[PBE0-D3(BJ)/SMD//B3LYP-D4 with no outer waters] the aqueous conversion of [Bi(C5H7O2)(OH)(H2O)2]⁺ (roughly square pyramidal, singlet, ligand bound by 2 carbonyl O) to [Bi(C5H7O2)(OH)(H2O)]⁺ (seesaw, singlet, ligand bound by 2 carbonyl O), balanced by liquid water; ligand, in any protonation state: acetylacetonate (remark: not checked against measurements): ΔG°(25 °C) = -2.1 kJ/mol
[PBE0-D3(BJ)/SMD//B3LYP-D4 with no outer waters] aqueous conversion of [Ta(C6H6NO6)(OH)2(H2O)] (pentagonal bipyramidal, singlet, ligand bound by 1 amine N and 3 carboxyl O) to [Ta(C6H6NO6)(OH)2(H2O)2] (dodecahedral, singlet, ligand bound by 1 amine N and 3 carboxyl O), balanced by liquid water; ligand, in any protonation state: nitrilotriacetate (remark: not checked against measurements): ΔG°(25 °C) = 27.2 kJ/mol
[PBE0-D3(BJ)/SMD//B3LYP-D4 with no outer waters] aqueous conversion of [Mo(C2H4NO2)(H2O)4]²⁺ (octahedral, quartet, ligand bound by 1 amine N and 1 carboxyl O) to [Mo(C2H5NO2)(OH)(H2O)4]²⁺ (octahedral, quartet, ligand bound by 1 carboxyl O, protonated at amine N), balanced by liquid water; ligand, in any protonation state: glycinate (remark: not checked against measurements): ΔG°(25 °C) = 15.2 kJ/mol
[ωB97M-V/SMD//B3LYP-D4 with 12 explicit outer waters and a learned potential's vibrations] the aqueous conversion of [WO3(C6H5O)(OH)]²⁻ (trigonal bipyramidal, singlet, ligand bound by 1 phenolic O) to [WO2(C6H5O)(OH)3]²⁻ (octahedral, singlet, ligand bound by 1 phenolic O), balanced by liquid water; ligand, in any protonation state: phenolate (remark: not checked against measurements; unsure by about 10 kJ/mol): ΔG°(25 °C) = 4.0 kJ/mol
[LC-ωPBE-D3(BJ)/SMD//B3LYP-D4 with no outer waters] the aqueous conversion of [AsO(C6H4O2)]⁻ (trigonal pyramidal, singlet, ligand bound by 2 phenolic O) to [AsO(C6H5O2)(OH)]⁻ (trigonal pyramidal, singlet, ligand bound by 1 phenolic O, protonated at phenolic O), balanced by liquid water; ligand, in any protonation state: catecholate (remark: not checked against measurements): ΔG°(25 °C) = 14.2 kJ/mol
[LC-ωPBE-D3(BJ)/SMD//B3LYP-D4 with no outer waters] aqueous conversion of [Ag(C2H8N2)(OH)] (distorted T-shaped, singlet, ligand bound by 2 amine N) to [Ag(C2H8N2)(OH)] (linear, singlet, ligand bound by 1 amine N), ligand, in any protonation state: ethylenediamine (remark: not checked against measurements): ΔG°(25 °C) = -3.3 kJ/mol
[PBE0-D3(BJ)/SMD//B3LYP-D4 with no outer waters] aqueous conversion of [Bi(C2H3N3)2(H2O)6]³⁺ (square antiprismatic, singlet, ligand bound by 2 ring N, protonated at ring N ×2) to [Bi(C2H3N3)2(H2O)7]³⁺ (capped square antiprismatic, singlet, ligand bound by 2 ring N, protonated at ring N ×2), balanced by liquid water; ligand, in any protonation state: 1,2,4-triazole (remark: not checked against measurements): ΔG°(25 °C) = 11.5 kJ/mol
[LC-ωPBE-D3(BJ)/SMD//B3LYP-D4 with no outer waters] aqueous conversion of [MoO(C3H2O4)(OH)(H2O)2] (distorted octahedral, doublet, ligand bound by 2 carboxyl O) to [MoO(C3H3O4)(OH)2(H2O)2] (octahedral, doublet, ligand bound by 1 carboxyl O, protonated at carboxyl O), balanced by liquid water; ligand, in any protonation state: malonate (remark: not checked against measurements): ΔG°(25 °C) = 14.0 kJ/mol